DFT results

CmPt2 [Fd-3m, no. 227] by DFT-r2SCAN => reflectance trough wavelength 510 nm, reflectance at the local minimum of the reflection spectrum 51 %
Ba4Re6O19 [I23, no. 197] by DFT-r2SCAN => reflectance trough wavelength 480 nm, reflectance at the local minimum of the reflection spectrum 6 %
Ba2SnGeN [P21/m] by r2SCAN+rVV10 => reflectance trough wavelength 410 nm, reflectance at the local minimum of the reflection spectrum 30 %
SrCaTiNbO6 [F-43m, no. 216] by r2SCAN+U => reflectance trough wavelength 670 nm, reflectance at the local minimum of the reflection spectrum 0.0 %